First-principles data

formula; symmetry; functional; average volume of rubidium atoms by Bader partitioning [Å^3]; average volume of copper atoms by Bader partitioning [Å^3]; average volume of cadmium atoms by Bader partitioning [Å^3]; average volume of fluorine atoms by Bader partitioning [Å^3]
Rb2CuCdF6; Cmmm; r²SCAN+U; 23.4; 8.9; 13.5; 14.1